Computed values

* InKS$_{3}$ (Cmc2$_{1}$): LDA theoretical E$_{g}$ (direct) 0.208 eV